DFT results

formula	case	theory	remark	transition-state Bader charge of the reacting Ti atom [e]	transition-state Bader charge of the reacting C atom [e]	transition-state Bader charge of the reacting H atom [e]
bare TiN(100)	reaction Mo(PhEt)2 → C16H19Mo* + H* (by C-H scission, on the surface's metal atoms; Mo(PhEt)2 = bis(ethylbenzene)molybdenum) at a full inhibitor layer of pyridine (bound by pyridine → C5H4N* + ½ H2; 4.5 per nm²), 1.78 nm² cell	r2SCAN+rVV10	its electronic state is in doubt; other bonds change too; the inhibitors move aside, over an unknown barrier	1.91	-0.31	0.19